Computed values

Compound, Case, Functional, Remark, "log10 of the site-normalised net rate (s⁻¹) at 150 °C, parallel reactions not considered", "log10 of the site-normalised net rate (s⁻¹) at 250 °C, parallel reactions not considered", "log10 of the site-normalised net rate (s⁻¹) at 350 °C, parallel reactions not considered"
bare (100) face of TiN, "reaction [C6H6N]* + Mo(CO)6 → [C6H6N]Mo(CO)5* + CO at a full inhibitor layer of aniline (bound by aniline → C6H6N* + ½ H2; 4.5 per nm²), surface cell area 1.78 nm², p = 10 Pa", transition-state theory on r²SCAN+rVV10, "not checked against measurements; from a constrained structure, not a true saddle; the final products' energy is unknown; with estimated vibrations", -59.5, -48.5, -41.0